{"formula": "WSe3", "sg": "C2/m", "xc": "PBE", "formation energy [eV/atom]": 0.0}
{"formula": "Pt4ZrY", "sg": "F-43m", "xc": "PBEsol", "formation energy [eV/atom]": -0.9}
{"formula": "Ge2Ga2Te5", "sg": "P-3m1", "xc": "PET-OMat-S (machine-learned potential)", "remark": "doubtful: it includes the strain energy of another functional's geometry", "formation energy [eV/atom]": -0.1}
{"formula": "ZrHfN", "sg": "Pm", "xc": "PBEsol", "formation energy [eV/atom]": -1.4}
{"formula": "Sn2TiSe6", "sg": "P-3m1", "xc": "PBE+D3(BJ)", "formation energy [eV/atom]": -0.6}
{"formula": "ScLaSb", "sg": "I4/mmm", "xc": "PBEsol", "formation energy [eV/atom]": -0.9}
{"formula": "TiPb2SiO6", "sg": "P4/mmm", "xc": "SevenNet-l3i5 (machine-learned potential)", "formation energy [eV/atom]": -2.1}
{"formula": "TiF3", "case": "sheet", "xc": "PBEsol", "formation energy [eV/atom]": -3.2}
{"formula": "NbAgK2S4", "sg": "Fddd", "xc": "PET-MAD-S 1.6 (machine-learned potential)", "formation energy [eV/atom]": -1.2}
{"formula": "ordered PbS0.2Se0.8", "sg": "R3m", "xc": "PET-OMat-S (machine-learned potential)", "remark": "doubtful: it relaxed to a cell whose proportions differ from the given one's by over 8%", "formation energy [eV/atom]": -0.4}
{"formula": "Nb2AlScO8", "sg": "C222", "xc": "WC", "remark": "doubtful: it includes the strain energy of another functional's geometry", "formation energy [eV/atom]": -3.0}
{"formula": "Zn4ScNaN4", "sg": "P2/m", "xc": "PBEsol", "formation energy [eV/atom]": -0.4}
{"formula": "WGe2SiO8", "sg": "Cmm2", "xc": "PBEsol", "formation energy [eV/atom]": -1.9}
{"formula": "Ga2PtLi", "sg": "Fm-3m", "xc": "MACE-MPA-0 (machine-learned potential)", "formation energy [eV/atom]": -0.6}
{"formula": "PbCdS2", "sg": "I4/mcm", "xc": "r2SCAN", "formation energy [eV/atom]": -0.6}
{"formula": "LuLiCs2Cl6", "sg": "R-3m", "xc": "SevenNet-l3i5 (machine-learned potential)", "formation energy [eV/atom]": -2.2}
{"formula": "In2Al2SbAs3", "sg": "Pm", "xc": "PET-OMat-S (machine-learned potential)", "formation energy [eV/atom]": -0.3}
{"formula": "GaInAsN", "sg": "I212121", "xc": "SevenNet-l3i5 (machine-learned potential)", "formation energy [eV/atom]": 0.0}
{"formula": "Ti2SnBaO6", "sg": "Pmm2", "xc": "SevenNet-0 (machine-learned potential)", "formation energy [eV/atom]": -2.7}
{"formula": "Re3P2S3", "sg": "P-62m", "xc": "PBE", "formation energy [eV/atom]": 0.1}
{"formula": "ordered TaWSe2.5Te1.5", "sg": "P3m1", "xc": "LDA", "remark": "doubtful: it includes the strain energy of another functional's geometry", "formation energy [eV/atom]": -0.5}
{"formula": "CaSrPI", "sg": "Pmm2", "xc": "PET-OMAD-S (machine-learned potential)", "formation energy [eV/atom]": -1.2}
{"formula": "AlTaO4", "sg": "P2/c", "xc": "WC", "remark": "doubtful: it includes the strain energy of another functional's geometry", "formation energy [eV/atom]": -3.0}
{"formula": "LiAlCl4", "case": "sheet", "xc": "PET-OMAD-S (machine-learned potential)", "formation energy [eV/atom]": -1.7}